DFT results

| Formula | Space group | System | Theory | Remark | Result |
|---|---|---|---|---|---|
| YTe2 | P4/nmm | - | r²SCAN+rVV10 | doubtful | density of states within about 0.4 eV of the Fermi level 0.140 states/eV per atom |
| tetragonal Mg1 Pd6 Ta1 | P4/mmm | Va_Ta^{0}, 32-atom simulation cell | HSE06 | - | density of states within about 0.4 eV of the Fermi level 0.565 states/eV per atom |
| rhombohedral Li1 O3 Re1 | R3c | Li_Re^{0}, 40 atoms per supercell, pure elements as reference | HSE06 | doubtful: it includes the strain energy of another functional's geometry | formation energy -3.13 eV |
| triclinic Al1 Ga1 In6 S2 Se6 | P1 | - | rev-vdW-DF2 | - | hole mass (harmonic mean over directions) 0.164 m_e; energy of mixing from In3GaSe3S and In3AlSe3S in the Cm structure -0.299 meV/atom |